DFT-r2SCAN gives tetragonal hafnium zirconium platinum antimonide (Hf<sub>2</sub>ZrPt<sub>4</sub>Sb<sub>4</sub>) in I-42m, tetragonal a vibrational Helmholtz energy A<sub>vib</sub> at 50 K of 25 meV per atom, a vibrational Helmholtz energy A<sub>vib</sub> at 100 K of 20 meV per atom, a vibrational Helmholtz energy A<sub>vib</sub> at 200 K of -2 meV per atom, a vibrational Helmholtz energy A<sub>vib</sub> at 298 K of -36 meV per atom, a vibrational Helmholtz energy A<sub>vib</sub> at 600 K of -184 meV per atom and a vibrational Helmholtz energy A<sub>vib</sub> at 1000 K of -439 meV per atom. r2SCAN+rVV10 predicts that AgTaO(SeO3)2 in Cmcm has an E<sub>form</sub> of -1.5 eV atom⁻¹. r2SCAN + spin-orbit coupling gives electron transport in trigonal Lu<sub>2</sub>O<sub>2</sub>S (lutetium oxysulphide) in P-3m1, trigonal a 300 K Seebeck coefficient when doped to 1e+18 carriers per cubic centimeter of -524 μV K⁻¹, a 300 K Seebeck coefficient when doped to 1e+19 carriers per cubic centimeter of -328 μV K⁻¹, a 300 K Seebeck coefficient when doped to 1e+20 carriers per cubic centimeter of -149 μV K⁻¹ and a 300 K Seebeck coefficient when doped to 1e+21 carriers per cubic centimeter of -41 μV K⁻¹. r2SCAN+U+rVV10 and HSE06 predicts that triclinic iron tin fluoride (FeSn<sub>2</sub>F<sub>6</sub>) in P-1, triclinic has a strongest infrared line wavenumber of 84 cm^-1, an integrated IR intensity (strongest peak) of 583 km/mol, an infrared intensity sum of 2861 km/mol and a maximum polar LO phonon wavenumber of 464 cm^-1. HSE06 + spin-orbit coupling predicts that stannite Cu<sub>2</sub>HgSnS<sub>4</sub> has an a-axis Seebeck coefficient α<sub>a</sub> (undoped, T = 600 K) of -387 μV K⁻¹, an a-axis Seebeck coefficient α<sub>a</sub> (undoped, T = 900 K) of -240 μV K⁻¹, a Seebeck coefficient along c at zero doping and T = 600 K of -421 μV K⁻¹ and a Seebeck coefficient along c at zero doping and T = 900 K of -272 μV K⁻¹. r2SCAN and r2SCAN+rVV10 predicts that BaZnSe2 in Pnma has a maximum polar LO phonon wavenumber of 264 cm^-1. DFT-r2SCAN gives cubic indium silicide (InSi<sub>23</sub>) in Pm-3n, cubic (at 300 K) a median mean free path of heat carriers of 89 nm, a median velocity of the phonons responsible for heat conduction of 3.4 km s⁻¹ and a median lifetime of the phonons responsible for heat conduction of 27 ps. DFT-r2SCAN predicts that hexagonal intermetallic Zn<sub>15</sub>Ga in P-6m2, hexagonal has a critical temperature T<sub>c</sub> (Coulomb pseudopotential μ* = 0.10) of 2.5 K and a critical temperature T<sub>c</sub> (Coulomb pseudopotential μ* = 0.16) of 1.2 K. HSE06 + spin-orbit coupling predicts that electron transport in tetragonal copper gallium aluminum telluride (Cu<sub>2</sub>GaAlTe<sub>4</sub>) in I-42m, tetragonal has a peak thermoelectric power factor per relaxation time at 600 K for a thermopower magnitude of 100 μV/K or more of 14 ×10¹⁰ W/(m K² s) and a peak thermoelectric power factor per relaxation time at 900 K for a thermopower magnitude of 100 μV/K or more of 27 ×10¹⁰ W/(m K² s). r2SCAN+rVV10 gives Ca2P2Se6 in R-3 a one-dimensional r.m.s. amplitude of vibration of calcium atoms at 298 K of 0.138 Å, a one-dimensional r.m.s. amplitude of vibration of phosphorus atoms at 298 K of 0.109 Å and a one-dimensional r.m.s. amplitude of vibration of selenium atoms at 298 K of 0.129 Å. DFT-r2SCAN gives monoclinic SrRh<sub>2</sub>(SeO<sub>3</sub>)<sub>4</sub> in P2/m, monoclinic a static dielectric constant of 8. HSE06 + spin-orbit coupling predicts that holes in monoclinic Al<sub>10</sub>Si<sub>2</sub>O<sub>19</sub> in Pm, monoclinic (remark: The holes are so heavy that they may hop rather than move in bands, which the calculation assumes) has a maximum PF/τ at room temperature of 3.0 ×10¹⁰ W/(m K² s), a maximum PF/τ at 600 K of 4.3 ×10¹⁰ W/(m K² s) and a maximum PF/τ at 900 K of 5.1 ×10¹⁰ W/(m K² s).